First-principles data

single Cr atom adsorbed at the B step edge (triangular microfacet) of Ag(111); transition-state theory on r2SCAN+rVV10 (remark: this method missed its lab check on barriers; the prefactor is assumed, and may be tenfold off; only a scale, as the barrier is under 3 kT); push-out rate per path for descending the step at 400 °C 1e+11 s⁻¹